Calculated properties

With r2SCAN, we obtain for Sc4MnRu5 [P4/mmm] a shear modulus of 71.6 GPa, a tensile modulus of 187 GPa, a Poisson ratio (ν) of 0.30, a ρ of 7.83 g/cm3, a bulk modulus (K) of 158 GPa and a universal elastic anisotropy (AU) of 0.14.
With r2SCAN, we obtain for Sr2LaBiO6 [P21/c, No. 14] a shear modulus of 53.5 GPa, a tensile modulus of 139 GPa, a Poisson ratio (ν) of 0.30, a ρ of 6.47 g/cm3, a bulk modulus (K) of 117 GPa and a universal elastic anisotropy (AU) of 0.27.